First-principles data

CaMnBO4 (Ccc2) by PBE+U → lattice constant a 8.234 Å, lattice constant b 16.16 Å, lattice constant c 5.905 Å